crystal	symmetry	system	method	remark	result
CSi	P63mc	V_Si at the Si core of the basal-plane 90° Shockley partial, 4H polytype, Burgers vector 1/3⟨1-100⟩, line along ⟨11-20⟩, glide plane (0001), core structure: glide set, with the single-period reconstruction, one defect per 12.3 Å of line	HSE06 on r²SCAN geometries	not checked against measurements; a neighbour fills the vacancy at the core or in the bulk	charge transition level ε(+1/-1) in the bulk, relative to the VBM 2.05 eV; charge transition level ε(-1/-2) in the bulk, relative to the VBM 2.41 eV; charge transition level ε(-2/-3) in the bulk, relative to the VBM 2.68 eV
Si	Fd-3m	nitrogen replacing silicon at the Frank partial dislocation bordering an inserted extra plane, Burgers vector 1/3⟨111⟩, line along ⟨110⟩, fault plane (111), core structure: 5/7 ring, with every atom fourfold, one defect per 15.4 Å of line	DFT-r2SCAN	not checked against measurements	charge transition level ε(+1/0) in the bulk, relative to the VBM 0.14 eV; charge transition level ε(0/-1) in the bulk, relative to the VBM 0.68 eV
GaAs	F-43m	As vacancy at the Ga core of the 90° Shockley partial, Burgers vector 1/6⟨112⟩, line along ⟨110⟩, glide plane (111), core structure: glide set, with the double-period reconstruction, one defect per 16.0 Å of line	DFT-r2SCAN	not checked against measurements; includes the potential of a charged line, which depends on the cell	(+1/0) transition level above the bulk valence band maximum for the defect at the dislocation core 0.73 eV; (0/-1) transition level above the bulk valence band maximum for the defect at the dislocation core 0.77 eV
InP	F-43m	Si_In substitutional defect at a 30° Shockley partial with P core, Burgers vector 1/6⟨112⟩, line along ⟨110⟩, glide plane (111), core structure: glide set, with its core atoms paired along the line, one defect per 16.7 Å of line	HSE06 on r²SCAN geometries	not checked against measurements; includes the potential of a charged line, which depends on the cell	(+1/-1) transition level above the bulk valence band maximum for the defect at the dislocation core 1.03 eV